According to r2SCAN+rVV10, KBiSnI₆ (P312) has a d_NN(Bi–I) of 3.09 angstrom, a d_NN(Sn–I) of 3.17 angstrom and a d_NN(K–I) of 3.45 angstrom.
At the r2SCAN level, SrInF5 (C2/c) shows a hydrostatic pressure coefficient of the energy gap of 65.6 meV/GPa, a theoretical volume deformation potential of the band gap a_V of -4.32 eV, a theoretical derivative of the smallest direct gap with respect to ln V of -4.32 eV and a bulk modulus B of 65.8 GPa.
At the HSE06 level, RbAu₂F₈ (P1̄) shows a theoretical E_gap of 0.43 eV.
According to r2SCAN, Fe₂Pd₄Au₃ (C2/m) has an EFG tensor eigenvalue V_zz for Fe of 3.15 ×10²¹ V/m² and an asymmetry parameter η of the Fe EFG tensor of 0.48.